Simulation summary

Cl diffusion along the Σ13 (320)[001] symmetric tilt grain boundary in fcc Cu was studied in RPBE (remark: the same calculation in r2SCAN missed its lab check; may depend on the cell's width), where its diffusion barrier of the Cl interstitial or interstitialcy along [001] equals 0.73 eV and its diffusion barrier of the Cl interstitial or interstitialcy along [2-30] equals 1.17 eV.

A hydroxyl's O at interstitial H (charge +1) in amorphous In-Ga-Zn-O (In:Ga:Zn = 1:1:4) was studied in r2SCAN (remark: such values missed their lab check; a learned potential made the glass; most sites include a lasting rearrangement of the glass), where its site-averaged magnitude of C_Q for ¹⁷O (23 sites) equals 5.12 MHz, its lowest absolute value of C_Q(¹⁷O) across 23 sites equals 3.76 MHz, its highest absolute value of C_Q(¹⁷O) across 23 sites equals 7.39 MHz, its standard deviation (1σ) of the magnitude of the ¹⁷O quadrupolar coupling constant C_Q over 23 sites equals 0.94 MHz, its 4-site mean of the magnitude of C_Q = eQV_zz/h for O-17 bound to 1 Ga and 2 Zn equals 5.01 MHz and its 6-site mean of the magnitude of C_Q = eQV_zz/h for O-17 bound to 1 In and 2 Zn equals 4.62 MHz.